First-principles data

Compound; Case; Method; Remark; Result
Ag solute at the Σ5(310)[001] STGB in fcc Rh; one solute atom per 0.91 nm²; DFT (PBEsol); only its sign in r2SCAN was checked against measurements; Rice-Wang ΔW_sep per solute, no solute migration to a better surface site after cleavage (< 0 embrittling) -0.47 eV
Ta substituting for Ni at the Σ5 (310)[001] symmetric tilt grain boundary in CsCl-type NiAl; one solute atom per 0.78 nm²; r2SCAN meta-GGA; "not checked against measurements; the host has moments that may be an artifact"; "Rice-Wang ΔW_sep per solute, no solute migration to a better surface site after cleavage (< 0 embrittling) 1.36 eV; ΔW_sep (solute at its as-cleaved surface site) 0.28 J m⁻²; energy to transfer the solute from a substitutional site in bulk NiAl to the free-surface site where cleavage leaves it -0.87 eV"
Bi at the Σ17 (410)[001] symmetric tilt grain boundary in fcc Cu; one solute atom per 0.79 nm²; r2SCAN meta-GGA; only its sign was checked against measurements; "Rice-Wang ΔW_sep per solute, no solute migration to a better surface site after cleavage (< 0 embrittling) -1.09 eV; ΔW_sep (solute at its as-cleaved surface site) -0.22 J m⁻²"
TiSi2 (Strukturbericht C54), (131) twin boundary, P on Si site; one solute atom per 0.73 nm², with a the shortest axis and c the longest; RPBE; not checked against measurements; Rice-Wang ΔW_sep per solute, no solute migration to a better surface site after cleavage (< 0 embrittling) -0.30 eV
interstitial C at the coincidence interface of Si-terminated CoSi2(111) with bcc Ta(110); one solute atom per 1.22 nm², matched at 5:8 surface cells, rotated by 24.7°, Ta strained by 0.5% and -1.5%; DFT (PBEsol); "the same calculation in r2SCAN missed its lab check; an idealized interface, with no sites tried inside the Ta; the conductor would break within itself first"; Rice-Wang embrittlement energy per solute atom, signed negative for embrittlers and positive for cohesion enhancers, solute ending up on the Ta fracture surface -0.45 eV
Mn at the Cu(111)/TiN(111) coincidence interface with N-terminated TiN; one solute atom per 0.66 nm², matched at 4:3 surface cells, rotated by 30°, TiN strained by -2.4% and -2.4%; DFT (PBEsol); "the same calculation in r2SCAN missed its lab check; an idealized interface, with no sites tried inside the TiN"; Rice-Wang embrittlement energy per solute atom, signed negative for embrittlers and positive for cohesion enhancers, solute ending up on the Cu fracture surface 0.85 eV
Si substituting for Al at the Σ11 (113)[1-10] symmetric tilt grain boundary in L12 Al3Sc; one solute atom per 1.11 nm²; RPBE; not checked against measurements; Rice-Wang strengthening energy per solute atom (positive = strengthening, negative = embrittling), solute in its most stable site on either fracture surface -0.48 eV
S substituting for Co at the coincidence interface of Si-terminated CoSi2(111) with N-terminated WC-type TaN(0001); one solute atom per 0.86 nm², matched at 7:12 surface cells, rotated by 10.9°, TaN strained by -2.2% and -2.2%; r2SCAN meta-GGA; "this method missed its lab check; an idealized interface, with no sites tried inside the TaN; a lower structure may exist; the clean interface may be only metastable; the conductor would break within itself first; the fracture surfaces are metastable"; "ΔW_sep per solute atom (Rice-Wang), solute on the CoSi2 fracture surface, negative for embrittlement -1.19 eV; solute effect on work of separation, ΔW_sep per unit area, solute on the CoSi2 cleavage surface -0.22 J m⁻²"